DFT results

crystal  system  theory  remark  result
gaseous CoCl2(py)⁺  quintet, cation of: dichloro(pyridine)cobalt  ωB97X-D3(BJ)  -  energy of zero-point vibrations 2.575 eV
gaseous LaH2(NH2)⁺  doublet, rearranged, cation of: amidodihydridolanthanum  ωB97X-D3(BJ)  -  energy of zero-point vibrations 1.136 eV; largest harmonic wavenumber 3571 cm⁻¹
gaseous SnMe3(NSi2H6)⁺  doublet, cation of: (disilylamido)trimethyltin  ωB97X-D3(BJ)  -  energy of zero-point vibrations 4.499 eV
gaseous GeF2(OH)  name: difluoro(hydroxo)germanium  ωB97X-D3(BJ)  -  energy of zero-point vibrations 0.483 eV; lowest harmonic vibrational wavenumber 158 cm⁻¹; largest harmonic wavenumber 3868 cm⁻¹
gaseous GaH(OH)⁺  singlet, cation of: hydrido(hydroxo)gallium  ωB97X-D3(BJ)  -  energy of zero-point vibrations 0.533 eV
gaseous Re(OH)2⁺  triplet, cation of: dihydroxorhenium  ωB97X-D3(BJ)  a ground state's spin is unsure  energy of zero-point vibrations 0.741 eV; lowest harmonic vibrational wavenumber 90 cm⁻¹; largest harmonic wavenumber 3839 cm⁻¹
gaseous GeCl3(OSiMe3)⁺  doublet, cation of: trichloro(trimethylsiloxy)germane  ωB97X-D3(BJ)  -  energy of zero-point vibrations 3.220 eV
gaseous TeHI⁻  doublet, anion of: hydridoiodotellurium  ωB97X-D3(BJ)  -  energy of zero-point vibrations 0.163 eV
gaseous Zr(O)H2  name: dihydridooxozirconium  ωB97X-D3(BJ)  -  energy of zero-point vibrations 0.358 eV
gaseous AsH2(SH)⁺  doublet, cation of: (sulfanyl)arsine  ωB97X-D3(BJ)  -  energy of zero-point vibrations 0.692 eV; lowest harmonic vibrational wavenumber 366 cm⁻¹; largest harmonic wavenumber 2708 cm⁻¹
gaseous CF3CH2CF3⁻  doublet, rearranged, anion of: 1,1,1,3,3,3-hexafluoropropane  ωB97X-D3(BJ)  the ion is at best metastable  energy of zero-point vibrations 1.360 eV
gaseous ScCl3(SMe2)⁺  doublet, cation of: trichloro(dimethyl sulfide)scandium  ωB97X-D3(BJ)  -  energy of zero-point vibrations 2.208 eV
gaseous SnCl2(OH)2  name: dichlorodihydroxotin  ωB97X-D3(BJ)  -  energy of zero-point vibrations 0.790 eV; lowest harmonic vibrational wavenumber 86 cm⁻¹; largest harmonic wavenumber 3886 cm⁻¹
gaseous InH(NEtMe)⁻  singlet, anion of: (ethylmethylamido)hydridoindium  ωB97X-D3(BJ)  -  energy of zero-point vibrations 3.077 eV
gaseous AsH(tBu)⁺  singlet, rearranged, cation of: (tert-butyl)hydridoarsenic  ωB97X-D3(BJ)  -  energy of zero-point vibrations 3.514 eV
gaseous ZnCpMe⁻  doublet, rearranged, anion of: (cyclopentadienyl)(methyl)zinc  ωB97X-D3(BJ)  the ion is at best metastable  energy of zero-point vibrations 3.174 eV